Simulation summary

| Formula | Case | Functional | Remark | Activation barrier (from the adsorbed state) [eV] | Transition-state energy (relative to the separated reactants) [eV] | Reverse barrier (from the adsorbed products) [eV] |
|---|---|---|---|---|---|---|
| α-cristobalite SiO<sub>2</sub>(101) with 2.4 OSiMe3 and 2.4 OH per nm² | reaction O-H* + AlMe3 → O-AlMe2* + CH4 (first ligand exchange), computational cell spanning 1.63 nm^2 | HSE06-D3(BJ)//r²SCAN+rVV10 | r2SCAN+rVV10 missed its lab check on barriers | 0.52 | -0.43 | 1.53 |